compound & theory & remark & breaking C-H bond distance at the TS [Å] & abs(ν_imag) at the TS, rigid slab [1/cm] & net Bader charge on the adsorbate in the activated complex [e] & change in forward activation energy on including zero-point energy [eV] \\
\hline
the reaction Ir(CH2CHCH2)3* → Ir(CH2CHCH2)2(CH2CHCH)* + H* on Al/Ir-terminated IrAl(110) & rev-vdW-DF2 & the barrier may be too low, as DFT didn't follow the whole path & 1.57 & 600 & 0.21 & -0.09 \\